{"formula": "CuAu-I ordered InGaAs2", "case": "H at an interstitial site, In and Ga in alternate (001) planes (the real alloy is mostly random), charge +1, Cs symmetry, local vibrational mode: the highest of 3, mainly a stretch of As-H", "xc": "r2SCAN", "remark": "rough, as the stretch pulls hard on its neighbours", "harmonic vibrational frequency [1/cm]": 2008, "harmonic wavenumber for a supercell of 64 lattice sites with single-k-point sampling [1/cm]": 2013, "harmonic wavenumber with deuterium substituted for the hydrogen atom of the defect [1/cm]": 1428}
{"formula": "Si(100)-(2×1) with 0.5 ML NH2 and 0.5 ML H (one of each on every dimer, NH2 all on one side of the row)", "case": "band of the antisymmetric Si-N stretch of NH bonded to two Si (one mode per cell) at the reacting site after the step N-H* + SiMe3(NMe2) → N-SiMe3* + HNMe2, cell area 1.2 nm²", "xc": "rev-vdW-DF2", "remark": "the product may have lower forms", "harmonic frequency [1/cm]": 921}
{"formula": "α-cristobalite SiO2(101) with 4.9 single silanols per nm²", "case": "band of the bend of OH bonded to Si (the 3rd highest in wavenumber of 3 such; 3 modes per cell) at the reacting site before the step Hf-O-H* + HfCl4 → Hf-O-HfCl3* + HCl (earlier: HfCl4 binds at O-H and loses Cl as HCl, then H2O replaces the grafted group's Cl with OH, releasing HCl (three times)), 1.6 nm² cell", "xc": "r2SCAN+rVV10", "remark": "such values missed their lab check in r2SCAN+rVV10; less sure, as it couples to atoms that were held", "harmonic band position averaged over modes with intensities as weights [1/cm]": 894, "harmonic frequency of the deuterated isotopologue (D replacing H) [1/cm]": 649}
{"formula": "gaseous MoO2Br", "case": "name: bromodioxomolybdenum", "xc": "ωB97X-D3(BJ)", "ω_harm (mode 1 of 6, numbered by increasing wavenumber) [1/cm]": 108, "ω_harm (mode 2 of 6, numbered by increasing wavenumber) [1/cm]": 150, "ω_harm (mode 3 of 6, numbered by increasing wavenumber) [1/cm]": 271, "ω_harm (mode 4 of 6, numbered by increasing wavenumber) [1/cm]": 390, "ω_harm (mode 5 of 6, numbered by increasing wavenumber) [1/cm]": 1032, "ω_harm (mode 6 of 6, numbered by increasing wavenumber) [1/cm]": 1088}
{"formula": "beta-gallium oxide", "sg": "C2/m", "case": "defect pair of N at the O position and an O monovacancy, charge -1, at a 4-fold site of O and a 3-fold site of O, C1 symmetry, local vibrational mode: the only one, mainly a stretch of Ga-N", "xc": "RPBE at r2SCAN's lattice", "remark": "its lab check passed, but had no case like this; may lie within the host's longitudinal optical band", "harmonic vibrational frequency [1/cm]": 835}
{"formula": "hexagonal gallium nitride", "case": "N-on-Ga antisite defect, charge +2, Cs symmetry, local vibrational mode: the 4th highest of 7, mostly of atoms other than the defect's N, in a phonon gap", "xc": "r2SCAN", "remark": "its lab check passed, but had no case like this", "harmonic vibrational frequency [1/cm]": 484, "harmonic vibrational frequency with the defect's ¹⁴N replaced by ¹⁵N [1/cm]": 484}
{"formula": "β-Si3N4(0001) surface terminated with 6.0 NH2 and 6.0 NH per nm²", "case": "gain peak (mostly the bend of NH bonded to two Si; the highest in wavenumber of 3 such) in the infrared difference spectrum (after less before, reacting groups only, field normal to the surface, 20 cm-1 line width) of the step N-H* + SiH2I2 → N-SiH2I* + HI, cell area 1.5 nm²", "xc": "r2SCAN+rVV10", "remark": "such values missed their lab check in r2SCAN+rVV10; the product may have lower forms", "harmonic frequency [1/cm]": 1243}
{"formula": "gaseous LaCl2Br⁺", "case": "doublet, cation of: bromodichlorolanthanum", "xc": "ωB97X-D3(BJ)", "ω_harm (mode 1 of 6, numbered by increasing wavenumber) [1/cm]": 38, "ω_harm (mode 2 of 6, numbered by increasing wavenumber) [1/cm]": 59, "ω_harm (mode 3 of 6, numbered by increasing wavenumber) [1/cm]": 174, "ω_harm (mode 4 of 6, numbered by increasing wavenumber) [1/cm]": 186, "ω_harm (mode 5 of 6, numbered by increasing wavenumber) [1/cm]": 322, "ω_harm (mode 6 of 6, numbered by increasing wavenumber) [1/cm]": 391}